Calculated properties

non-spin-polarized r²SCAN+rVV10//rev-vdW-DF2 in VASP run on scission of surface-bound CH3C(O)2CHC(CH3)O into surface-bound CH3C(CH)O and CH3C(O)O on Ru(0001) (remark: the same calculation in rev-vdW-DF2 missed its lab check; these minima needn't be the lowest) finished: forward energy barrier measured from the nearest reactant-side minimum along the reaction path = 0.210 eV, activation energy for the back reaction from the local minimum just after the saddle point = 1.578 eV
r²SCAN+rVV10 on rev-vdW-DF2 geometries run on bare (0001)-oriented α-Al2O3 substrate, ordered monolayer of the amine C18H39N (R-NH2 → RNH2*, R = octadecyl), 5.11 molecules per nm², 1 per cell (remark: this kind of calculation missed its lab check; such changes were mostly too negative) finished: work function change upon coating (vacuum level shift, no band bending) = -3.66 eV
r²SCAN on r²SCAN+rVV10 geometries run on bare (110) face of NiAl, surface Ni atom (bonded to 6 Al and 4 Ni, and to Zr of the adsorbate; 0.1 Å below the adsorbate-free surface's top heavy atom) beside intact adsorbed Zr(NMe2)4, coverage 1.08 per nm² finished: initial-state Bader charge of Ni (no core hole) = -2.00 e, Bader charge of Ni with the core hole (hole charge included) = -1.25 e
HSE06 run on monoclinic IGZO (InGaZnO4) (P2/m), fluorine interstitial, with its cations ordered, net spin 3 μB at charge +2 and 2 μB at charge +1, in a metastable form at charge +1 (remark: the same atoms are lower as another defect) finished: charge-state transition level (2+/1+) referenced to the VBM = 0.09 eV, charge-state transition level (2+/1+) under the CBM = 2.93 eV
transition-state theory on r²SCAN+rVV10 run on Si(100)-(2×1), with one OH and one H on each dimer, and every OH on the same side of the row, reaction OH* + BuSH → SBu* + H2O (BuSH = butanethiol), 1.18 nm² cell, gas at 10 Pa (remark: this method missed its lab check on sticking probabilities) finished: log10 of the site-normalized net reaction rate in s⁻¹ at 150 °C, with competing channels neglected = -7.8, log10 of the site-normalized net reaction rate in s⁻¹ at 250 °C, with competing channels neglected = -6.7, log10 of the site-normalized net reaction rate in s⁻¹ at 350 °C, with competing channels neglected = -5.9, log10 of the site-normalized net reaction rate in s⁻¹ at 450 °C, with competing channels neglected = -5.3
r²SCAN+rVV10 run on OH- and NH-terminated β-Si3N4(0001) (6.0 OH/nm², 6.0 NH/nm²), tetrakis(dimethylamido)hafnium adsorbed on a full inhibitor layer of bis(dimethylamino)dimethylsilane (bound by SiMe2(NMe2)2 + H* → SiC4H12N* + C2H7N; 2.0 per nm²), 1.50 nm² cell (remark: the slab has a lower form) finished: shortest hafnium–hydrogen distance, from the molecule to an inhibitor = 3.40 angstrom, z(Hf, precursor) − z(top heavy atom, undisturbed layer) = 3.9 angstrom, Bader net charge of the adsorbate = 0.01 e
DD-r²SCAN run on wurtzite aluminum nitride (P63mc), carbon atom occupying a nitrogen lattice site, net spin 0 μB at charge +3 and 1 μB at charge +2 (remark: one charge is never the lowest (negative U); a lower electronic state was found; the spin is unsure; such values missed their lab check) finished: vertical transition energy for radiative electron capture, initial charge state +3 = 4.29 eV, vertical photoionization energy for hole emission from charge state +3 = 2.36 eV
r²SCAN run on a-InGaZnO (In:Ga:Zn = 2:2:1), O atom (bonded to 2 Ga and 1 Zn; 2.84 Å from the defect) at interstitial H (charge -1; as H on metal; nearest metals In at 1.9 Å, In at 2.0 Å, Ga at 2.6 Å, Ga at 3.1 Å and In at 3.1 Å) (remark: such values missed their lab check; a learned potential made the glass; usually not the lowest form at this charge) finished: C_Q(¹⁷O) = 5.21 MHz, electric field gradient asymmetry parameter = 0.71
transition-state theory on optB88-vdW//r²SCAN+rVV10 run on OH-terminated amorphous SiO2 (4.1 OH nm⁻²), reaction OH* + ethanedithiol → C2H5S2* + H2O (ethanedithiol = 1,2-ethanedithiol), 1.45 nm² cell, gas at 10 Pa (remark: not checked against measurements; one patch of a glass that a learned potential made; the slab has a lower form) finished: activation energy from the local Arrhenius slope for gaseous product desorption at 250 °C = 0.59 eV, log10 k_des (k_des in s⁻¹) for the gaseous product at 250 °C = 10.5
ωB97M-V//ωB97X-D3(BJ) run on the gas-phase dissociation W(SiMe3)F5⁻ → WF5⁻ + SiMe3 (remark: not checked against measurements) finished: ΔE of dissociation at 0 K = 2.34 eV
r²SCAN+rVV10 on rescaled rev-vdW-DF2 geometries run on Ni in place of one Pd atom 4.5 Å below the Pd(111) surface (remark: the same calculation in rev-vdW-DF2 missed its lab check on pure metals; magnetic, but relaxed without spin) finished: substitutional incorporation energy of Ni from its ferromagnetic elemental solid, with the displaced Pd placed in solid Pd = 0.26 eV
r²SCAN on r²SCAN+rVV10 geometries run on clean monoclinic ZrO2(-111) slab, surface O atom (bonded to 3 Zr, and to Hf of the adsorbate; 0.4 Å below the adsorbate-free surface's top heavy atom) beside intact adsorbed Hf(NEtMe)4, coverage 0.75 per nm² finished: initial-state Bader charge of O (no core hole) = -1.38 e, Bader charge of O with the core hole (hole charge included) = -0.85 e
r²SCAN+rVV10 run on Br/Mo(110) with 14.3 Br atoms nm⁻² adsorbed on the originally clean surface, 0.84 nm² cell (remark: a rebuilt layer, which a real surface needn't reach) finished: mean net atomic charge (Bader) before modification, surface Mo that gains 2 added Br neighbours = -0.07 e, mean net atomic charge (Bader) after modification, surface Mo with 2 added Br neighbours = 0.28 e, avg. Mo-Mo back bond length, surface before modification, intact bonds, surface Mo with 2 added Br = 2.695 angstrom, mean Mo–Mo back-bond length after modification, intact back bonds of surface Mo bonded to 2 added Br = 2.701 angstrom
HSE06 run on monoclinic hafnia, boron interstitial, net spin 0 μB at charge +3 and 1 μB at charge +2, in a metastable form at charge +2 (remark: one charge is never the lowest (negative U); the host also self-traps holes; such energies were too low in their lab check) finished: Eem^vert (h⁺ capture, initial q = +2) = 3.87 eV
HSE06 run on B2 LaZn, r2SCAN structure (remark: the lattice has imaginary phonons at 295 K in one or more functionals) finished: ρ₀λ product (constant mean free path approximation) = 12.6 ×10⁻¹⁶ Ω m²
PBE0-D3(BJ) run on gas-phase reaction TaCl2(NMe2)3 → TaCl2(NMe2)2 + NMe2 (remark: not checked against measurements) finished: bond dissociation enthalpy at 298 K = 269.1 kJ/mol, entropy change of the reaction at 298 K and 1 bar = 192 J/(mol K)
r²SCAN+rVV10 run on free-standing Hf0.5Zr0.5O2 slab (parent phase: tetragonal P42/nmc, orientation: (110), cation layers: 2), indexed on a 3.6 × 3.6 × 5.2 Å cell, Hf and Zr in alternate planes, with 2 H2O taken up on each face per 26 Å² cell (remark: not checked against measurements) finished: interlayer relaxation between cation layers 1 and 2 relative to the bulk (numbered from the surface, averaged over both faces) = 0.8 %
r²SCAN+rVV10 run on fluorosilicate glass (SiOF) with 7 atomic percent fluorine (model composition Si36F8O68), one triplet O2 molecule, at one cell's lowest site, centred 3.15 Å from the nearest atom of the undisturbed glass, closest contact O to O 3.05 Å, at rest (remark: the glass is a bond-switching model; the search can miss sites where the gas takes an electron or reacts) finished: sum of the net Bader charges of the molecule's atoms = -0.01 e, molecular spin population as a fraction of that of the isolated molecule = 0.99, length of the intramolecular bond (r_intra) = 1.225 angstrom, largest atomic displacement u_max (glass atoms only) = 0.04 angstrom, E_strain (glass) = 0.00 eV
harmonic transition-state theory on RPBE//rev-vdW-DF2 run on the reaction Rh(acac)(cod)* → Rh(cyclo[CH2CH2CHCHCH2CHCHCH])(acac)* + H* on Rh(211), acac: acetylacetonate, cod: 1,5-cyclooctadiene finished: base-10 logarithm of the forward reaction rate constant in s⁻¹ at 200 °C = 1.9, base-10 logarithm of the forward reaction rate constant in s⁻¹ at 300 °C = 3.9, base-10 logarithm of the forward reaction rate constant in s⁻¹ at 400 °C = 5.3, log10 of the site-normalized backward rate constant in s⁻¹ at unit coverages, 300 °C = -8.3, log10 of the probability of reaction per surface impingement from the gas at 300 °C = -16.4
LAK run on tetragonal BaPd2Sb2 (P4/nmm), r2SCAN structure finished: average Fermi velocity = 5.91 ×10⁵ m/s
scalar-relativistic r²SCAN run on an isolated pair of neutral Ba and Ir atoms, lowest electronic state found finished: energy separation of the two lowest-lying electronic configurations found at an internuclear distance of 0.9 Å = 0.69 eV, energy separation of the two lowest-lying electronic configurations found at an internuclear distance of 2.2 Å = 0.19 eV
LC-ωPBE-D3(BJ)/SMD//B3LYP-D4 with no outer waters run on the aqueous conversion of [NiCl2(OH)(H2O)3]⁻ (octahedral, triplet) to [NiCl2(OH)(H2O)]⁻ (tetrahedral, triplet), balanced by liquid water (remark: not checked against measurements) finished: standard Gibbs free energy change at 25 °C = -11.4 kJ/mol
ωB97X-D3(BJ) (ωB97X-V for some structures) run on vapor-phase conversion of NiCl2 into NiH(NH2)Cl2 via NH3 oxidative addition finished: activation entropy at 298 K and 1 bar relative to the separated reactants on the singlet surface = -143.6 J/(mol K), ZPE contribution to ΔH‡ relative to the separated reactants on the singlet surface = -3.5 kJ/mol
B3LYP-D4/C-PCM with no outer waters run on aqueous [Sc(C2O4)(H2O)5]⁺, capped trigonal prismatic, singlet, ligand bound by 2 carboxyl O; ligand, in any protonation state: oxalate finished: length of the O–H bond to the most positive H atom = 0.971 angstrom, ZPE correction = 390.6 kJ/mol, coordination number of the Sc center = 7
r²SCAN run on tetragonal molybdenum disilicide (MoSi2) (I4/mmm), C11b structure, in compression along [100], other stresses relaxed finished: stiffness of the softest long-wavelength acoustic mode at 8% compressive strain = 145.6 GPa, stiffness of the softest long-wavelength acoustic mode at 10% compressive strain = 123.7 GPa
RPBE run on gallium(III) nitride (GaN) (P63mc), ordered alloy with In substituting for 1 of 4 Ga atoms, wurtzite structure, neutral Ga3InN4 cell of symmetry P3m1, In fills whole (0001) planes finished: mean lattice parameter ⟨a⟩ (host-cell basis) = 3.332 angstrom, mean c lattice constant per host cell = 5.457 angstrom
ωB97M-V/C-PCM//B3LYP-D4 run on the aqueous cleavage of the Si-N bond of Si(NH2)2F-NHSiH3 (a cluster model of silicon nitride) by HF2⁻, 2 further explicit waters, etchant at 1 mol/L, associative path (remark: this method missed its lab check; probably overstates the barrier, as another protonated group would leave first; ωB97M-V's Si-N barriers are far below those from measured etch rates) finished: Gibbs free energy of activation ΔG‡ at 25 °C for the greatest climb from the reactants or any previously reached minimum = 60.6 kJ/mol, log10 k (Eyring, per bond, k in s⁻¹, 25 °C, 1 M etchant) = 2.2
r²SCAN+rVV10//rev-vdW-DF2 run on reaction Co(CO)* → Co* + CO* on Si-terminated CoSi2(111) precovered with 2.7 Co per nm², 1.12 nm² cell (remark: the same calculation in rev-vdW-DF2 missed its lab check on clean surfaces' barriers; may include the slab's own magnetism; only an estimate, as no saddle converged) finished: forward barrier Ea,fwd, referenced to the adsorbed reactant = 1.18 eV, transition-state destabilisation relative to the clean surface, both energies referenced to the gas (positive = less stable) = -0.18 eV
B3LYP-D4/C-PCM with 12 explicit outer waters run on [WO(O2)3]²⁻(aq), roughly pentagonal bipyramidal, singlet, ligand bound by 6 O; ligand, in any protonation state: peroxide finished: average distance from tungsten to the oxygen donor atoms of the ligand = 2.000 angstrom, d_avg(W=O) = 1.737 angstrom, hydrogen-bond number NHB (donor: solute, acceptor: outer waters) = 0.00, number of H-bonds accepted from outer-shell waters = 9
CCSD(T)//ωB97X-D3(BJ) run on gas-phase EI fragmentation YI3 + e⁻ → [YI2]⁺ + I + 2e⁻ (remark: not checked against measurements) finished: thermodynamic threshold energy at 0 K = 10.37 eV
r²SCAN run on a-Ga-Zn-O (cation ratio Ga:Zn = 5:1), Zn atom (neighbours O at 1.94, 1.95, 1.98 and 2.01 Å; nearest metal Ga at 3.15 Å; 2.33 Å from the defect) at interstitial H (charge 0; as H on metal; nearest metals Zn at 1.8 Å, Zn at 2.3 Å, Ga at 2.5 Å, Ga at 2.9 Å and Ga at 3.1 Å) (remark: a learned potential made the glass; this form is never the stable one in HSE06) finished: site-projected s spin magnetisation (PAW sphere) = -0.003 electrons, p-orbital spin population in the atom's PAW sphere = -0.002 electrons, net spin of d character in the atom's projector augmented-wave sphere = 0.008 electrons
r²SCAN run on amorphous In-Ga oxide (In:Ga = 1:2), In atom (neighbours O at 1.99, 2.07, 2.13 and 2.27 Å; nearest metal Ga at 3.00 Å; 2.29 Å from the defect) at an O vacancy (charge +1; the missing O was bonded to 4 In; nearest metals In at 2.2 Å, In at 2.3 Å, In at 2.3 Å, Ga at 3.3 Å and Ga at 3.6 Å) (remark: not checked against measurements; a learned potential made the glass; it may ionize in a larger cell; this method's Ga and In couplings were 30 to 70% too small in two measured radicals; the isotropic part lacks core polarization; this form is never the stable one in HSE06) finished: isotropic hyperfine constant A_iso of ¹¹⁵In = 1249 MHz, weakest principal hyperfine coupling to the indium-115 nucleus = 1218 MHz, intermediate-magnitude principal value of the ¹¹⁵In hyperfine tensor = 1224 MHz, largest-magnitude principal value of the ¹¹⁵In hyperfine tensor = 1306 MHz